Computed values

With r2SCAN+rVV10, we obtain for orthorhombic TiOBrF (Cmcm, #63) a rigidity modulus of 30 GPa and a Young modulus of 74 GPa. With r2SCAN, we obtain for Pt4AgIn5 (P3m1) an atomic volume of 19.9 Å3/atom.